[HSE06] PtK3H5 (No. 127): theoretical least direct gap = 4.53 eV, theoretical band gap with spin-orbit coupling = 4.14 eV, theoretical least direct gap with spin-orbit coupling = 4.43 eV
[r²SCAN] Rh2YbSi2 (No. 139): elastic constant (C11) = 257 GPa, elastic constant (C12) = 117 GPa, elastic constant (C13) = 84.6 GPa, elastic constant (C33) = 243 GPa, elastic constant (C44) = 86.1 GPa, elastic constant (C66) = 128 GPa
[r²SCAN] Fr3HSe2O8 (No. 8): hole mass (along b) = 23 m_e
[r2SCAN+rVV10 shifted to the HSE06 gap] C6H3Ag2ClO4S (P21/c): refractive index at 589 nm (at 44° from c) = 1.76, refractive index at 589 nm (along b) = 2.02, refractive index at 589 nm (at 42° from a) = 2.09
[r²SCAN] Ga2SiO4F2 (No. 62): electrons per atom (filled shells, O 2p) = 5.0, band centre from the valence band top (filled shells, O 2p) = -2.53 eV, electrons per atom (filled shells, F 2p) = 5.5, band centre from the valence band top (filled shells, F 2p) = -3.25 eV
[r²SCAN] Li4PtRuO6 (C2): formation energy = -1.59 eV/atom
[r2SCAN+U] V2MnTeO7 (No. 2): electron density of states mass = 9.9 m_e, effective density of conduction states at 300 K = 7.8e+20 per cm³, distance to the next conduction band of its spin = 0.13 eV, distance to the conduction bottom of the other spin = 0.87 eV, hole mass = 7.0 m_e, hole density of states mass = 4.8 m_e
[r2SCAN+rVV10] WTa2Se2S4 (No. 156): plasma frequency = 1.91 eV, rms Fermi velocity = 2.55 ×10⁵ m/s, resistivity times mean free path = 38.9 ×10⁻¹⁶ Ω m², lowest plasma frequency = 0.50 eV, highest plasma frequency = 2.31 eV, resistivity times mean free path along best axis = 26.8 ×10⁻¹⁶ Ω m²
[r²SCAN] YI3O9 (No. 14): elastic constant (C46) = 0.0 GPa
[r²SCAN] PdCuAu2 (P4/mmm): volume = 15.4 Å³/atom
[r²SCAN] GaZn4Ag (No. 216): absorption of a small sphere in water (400 to 700 nm) = 6.6 μm²/μm³, absorption of a small sphere in water (700 to 1350 nm) = 1.7 μm²/μm³
[r²SCAN] Ni3MoP2 (No. 26): reflectance (450 nm) = 49 %, reflectance (550 nm) = 49 %, reflectance (633 nm) = 51 %, reflectance (650 nm) = 51 %
[HSE06] TiCuCsSe3 (No. 11): theoretical band gap = 0.72 eV
[r²SCAN] Zn6Ag5Y3 (No. 71): mean Bader basin volume (Y) = 16.7 Å³, mean Bader basin volume (Ag) = 23.0 Å³, mean Bader basin volume (Zn) = 16.6 Å³
[r2SCAN+rVV10] MgAgLiBr4 (No. 74): electron mass (along a) = 0.29 m_e, electron mass (along c) = 0.29 m_e, electron mass (along b) = 0.30 m_e
[r²SCAN] Sc6PtSe5 (No. 12): electrons per atom (filled shells, Pt 5d) = 8.8, band centre from the Fermi level (filled shells, Pt 5d) = -3.99 eV, electrons per atom (filled shells, Sc 3d) = 1.9, band centre from the Fermi level (filled shells, Sc 3d) = -2.88 eV, electrons per atom (filled shells, Se 4p) = 4.8, band centre from the Fermi level (filled shells, Se 4p) = -4.76 eV
[r2SCAN with spin–orbit coupling] AuNiFe2 (No. 123): magnetic anisotropy constant = 2.35 MJ/m³, magnetic anisotropy energy = 0.26 meV per magnetic atom, magnetic anisotropy field = 3.9 T, magnetic hardness parameter = 1.13, bound on the energy product = 464 kJ/m³, spin magnetisation = 1.53 T
[r2SCAN+U] IrCr2FeO8 (No. 65): elastic constant (C11) = 439 GPa, elastic constant (C12) = 29.8 GPa, elastic constant (C13) = 147 GPa, elastic constant (C22) = 447 GPa, elastic constant (C23) = 174 GPa, elastic constant (C33) = 405 GPa
[r2SCAN+rVV10] Au2RbCsSe2 (No. 38): nearest neighbours (Au–Se) = 2.43 Å, nearest neighbours (Rb–Se) = 3.51 Å, nearest neighbours (Cs–Se) = 3.53 Å
[r²SCAN] IrFe6Ge (No. 166): plasma frequency = 4.98 eV, rms Fermi velocity = 4.33 ×10⁵ m/s, resistivity times mean free path = 11.2 ×10⁻¹⁶ Ω m², lowest plasma frequency = 4.65 eV, highest plasma frequency = 5.14 eV, resistivity times mean free path along best axis = 10.3 ×10⁻¹⁶ Ω m²
[r2SCAN+U+rVV10] CrAg3Cl7 (No. 8): formation energy = -0.82 eV/atom
[r²SCAN] K7Cs6 (No. 194): states at the Fermi level = 0.91 per eV per atom
[r2SCAN+rVV10] PaHI6 (No. 12): formation energy = -0.76 eV/atom
[r²SCAN] PtCaSi (No. 198): reflectance (450 nm) = 53 %, reflectance (550 nm) = 52 %, reflectance (633 nm) = 56 %, reflectance (650 nm) = 55 %
[r²SCAN] AgNi6Fe (No. 123): mean interband ε2 from 800 to 2500 nm = 40
[r2SCAN+rVV10] Sr3Pd (Cmcm): unscreened plasma energy of free electrons = 2.08 eV, least unscreened plasma energy over polarisations = 1.65 eV, lowest plasmon = 5.80 eV, plasmonic quality −ε1/ε2 at 633 nm = 0.98, sunlight absorbed by an opaque piece = 39 %, daylight through a 10 nm film = 52 %
[HSE06] MoCa2NaF8 (No. 65): sizes of the largest moments within atomic spheres (Mo) = 1.76 μB
[r²SCAN] Rh5Sc6Si (No. 65): formation energy = -0.97 eV/atom
[HSE06] SrSn2Sb2 (R-3m): theoretical band gap with spin-orbit coupling = 0.00 eV
[r2SCAN+rVV10] La8GaBi5 (I-4): states at Fermi level with spin-orbit coupling = 0.69 per eV per atom
[r²SCAN] Rh4LuB4 (No. 142): field gradient Vzz (Lu) = -12.1 ×10²¹ V/m², field gradient's asymmetry (Lu) = 0.28, quadrupole coupling size (Lu) = 1018 MHz, highest NQR line (Lu) = 216 MHz, field gradient Vzz (Rh) = -1.34 ×10²¹ V/m², field gradient's asymmetry (Rh) = 0.73
[r2SCAN+U] Fe4LuBaO7 (No. 4): electron effective mass = 19.00 m_e